Simulation summary

We ran r²SCAN on VCa3N3 (space group Cmcm) and found that its c-axis hole effective mass is 0.47 m_0.
We ran r²SCAN on WVNaO6 (space group Cm) and found that its hole mass 11° off the a-axis is 3.1 m_0, its mh* (11° from c*) is 12 m_0 and its mh* (∥ b) is 12 m_0.
When InAlF6 (space group R-3) is calculated with r²SCAN, the hole effective mass mh* in the (001) plane is 9.2 m_0 and the c-axis hole effective mass is 9.5 m_0.
We ran r²SCAN on Ga3LiK2F12 (space group R-3m) and found that its hole effective mass mh* in the (001) plane is 13 m_0 and its c-axis hole effective mass is 5.2 m_0.
We ran r²SCAN on TiSc2Ag2S6 (space group P-31m) and found that its hole effective mass mh* in the (001) plane is 0.37 m_0 and its c-axis hole effective mass is 0.65 m_0.
We ran r²SCAN on RuPrBa2O6 (space group C2/m) and found that its mh* (∥ b) is 2.0 m_0, its c-axis hole effective mass is 2.3 m_0 and its hole effective mass perpendicular to the bc plane is 33 m_0.
We ran r²SCAN on MoNbBa2N5 (space group Cmc21) and found that its c-axis hole effective mass is 1.5 m_0, its a-axis hole effective mass is 2.0 m_0 and its mh* (∥ b) is 5.1 m_0.
We ran r2SCAN+rVV10 on TaRbCs2Te4 (space group I-42m) and found that its hole effective mass mh* in the (001) plane is 1.1 m_0 and its c-axis hole effective mass is 1.3 m_0.